* Sn4PbGeSi2 (I-4, tetragonal): GAM volume 32 A^3/atom
* Fe4Al3 (I4/mmm, tetragonal), +4.5% uniaxial strain along [001]: DFT (PBEsol) volume 12 A^3/atom